Simulation summary

Task: estimate the r2SCAN result for monoclinic lanthanum gallium tungsten oxide (LaGaWO6) (P21/c).
Answer: D_calc 6.38 g cm⁻³, E_compound − E_competing phases 184 meV atom⁻¹ and cohesive energy per atom 6.12 eV/atom